{"compound": "SiH2I2 adsorbed on Si-terminated CoSi2(111) precovered with 9.0 Cl per nm²", "system": "1.12 nm² cell", "method": "rev-vdW-DF2", "remark": "the surface itself rearranges; may include a further rebuilding of the surface", "net atoms-in-molecules (AIM) charge of the adsorbate [e]": 0.04, "work-function difference between the surface with and without the adsorbate [eV]": -0.07, "highest harmonic vibrational frequency of the adsorbate [1/cm]": 2196}
{"compound": "HCO on Ir(111) with 7.8 preadsorbed Cl atoms per nm²", "system": "surface cell area 1.03 nm²", "method": "rev-vdW-DF2", "remark": "the layer rearranges into a higher form than its reference, and a lower one may exist; the search may have missed a lower arrangement of the layer", "net atoms-in-molecules (AIM) charge of the adsorbate [e]": -0.03, "work-function difference between the surface with and without the adsorbate [eV]": -0.01, "highest harmonic vibrational frequency of the adsorbate [1/cm]": 2641}
{"compound": "CoCp2 adsorbed on bare rutile TiO2(110)", "system": "coverage 0.87 per nm², intact", "method": "r²SCAN+rVV10", "remark": "the gap nearly closes, so it's sensitive to the cell and method", "net QTAIM charge of the adsorbate [e]": 0.68, "adsorbate-induced shift of the vacuum level [eV]": -2.54, "adsorbate magnetic moment, Hirshfeld spin analysis, magnitude [μ_B]": 0.23}
{"compound": "HNMe2 adsorbed on Cu(100), with half a layer of Cl in fourfold hollows (c(2×2))", "system": "associative (non-dissociative) adsorption at 0.99 nm⁻²", "method": "r²SCAN+rVV10", "net QTAIM charge of the adsorbate [e]": 0.03, "ΔΦ_ads [eV]": -0.34}
{"compound": "SiH4 on Co/Si-terminated CoSi(100) with preadsorbed Cp (1.9 nm⁻²)", "system": "surface cell area 1.56 nm²", "method": "rev-vdW-DF2", "net atoms-in-molecules (AIM) charge of the adsorbate [e]": -0.10, "work-function difference between the surface with and without the adsorbate [eV]": 0.14, "highest harmonic vibrational frequency of the adsorbate [1/cm]": 2076}
{"compound": "HCOO on N(CH3)2-precovered Mo(321) (3.6 N(CH3)2/nm²)", "system": "surface cell area 1.11 nm²", "method": "rev-vdW-DF2", "net atoms-in-molecules (AIM) charge of the adsorbate [e]": -1.33, "work-function difference between the surface with and without the adsorbate [eV]": 0.04, "highest harmonic vibrational frequency of the adsorbate [1/cm]": 2989}
{"compound": "Si-terminated NiSi2(111) with 9.5 Cl per nm² preadsorbed plus a further adsorbed Cl atom", "system": "surface cell area 1.15 nm²", "method": "rev-vdW-DF2", "remark": "the surface itself rearranges", "net atoms-in-molecules (AIM) charge of the adsorbate [e]": -0.62, "work-function difference between the surface with and without the adsorbate [eV]": -0.04, "highest harmonic vibrational frequency of the adsorbate [1/cm]": 296}
{"compound": "NiCl adsorbed on Ni/Si-terminated NiSi(111) precovered with 7.8 Ni per nm²", "system": "1.16 nm² cell", "method": "rev-vdW-DF2", "net atoms-in-molecules (AIM) charge of the adsorbate [e]": -0.51, "work-function difference between the surface with and without the adsorbate [eV]": 0.11, "highest harmonic vibrational frequency of the adsorbate [1/cm]": 282}